Simulation summary

optB88-vdW on rev-vdW-DF2 geometries gives an ordered monolayer of the thiol C11H25NS (R-SH → RS* + H*, R = 11-aminoundecyl, H* on a surface anion) on bare wurtzite ZnO(10-10) (3.98 molecules per nm², 2 per cell) (remark: not checked against measurements) a reaction energy per molecule relative to the uncoated surface and gas-phase molecules (negative = favorable) of -3.20 eV.
rev-vdW-DF2 predicts that an ordered monolayer of the alkyne C10H18 (R-C≡CH → RCC* + ½ H2, R = octyl) on clean Ir(111) (molecular coverage 4.49 nm⁻², 2 per periodic cell) (remark: not checked against measurements; a thicker slab probably binds a little more strongly) has a reaction energy per molecule relative to the uncoated surface and gas-phase molecules (negative = favorable) of -2.25 eV and a reaction energy per unit area relative to the uncoated surface and gas-phase molecules (negative = favorable) of -10.1 eV/nm².
rev-vdW-DF2 predicts that an ordered monolayer of the aminosilane C8H21NSi (O-H* + R-SiMe2(NMe2) → O-SiMe2R* + HNMe2, R = butyl) on hydroxylated α-Al₂O₃(11̄02) with 4.1 terminal and 4.1 bridging OH per nm² (molecular coverage 2.05 nm⁻², 1 per periodic cell) (remark: not checked against measurements) has a reaction energy per molecule relative to the uncoated surface and gas-phase molecules (negative = favorable) of -1.21 eV and a reaction energy per unit area relative to the uncoated surface and gas-phase molecules (negative = favorable) of -2.5 eV/nm².
r²SCAN+rVV10 on rev-vdW-DF2 geometries predicts that an ordered monolayer of the phosphonic acid C4H11O3P (R-PO(OH)2 → RPO3H* + ½ H2, R = butyl) on clean Ti(0001) (molecular coverage 3.37 nm⁻², 1 per periodic cell) (remark: not checked against measurements; r2SCAN+rVV10's magnetism here may be an artefact; a packing that reacted further is lower, so the layer may not last; without spin, though the layer may be magnetic) has a reaction energy per molecule relative to the uncoated surface and gas-phase molecules (negative = favorable) of -4.48 eV.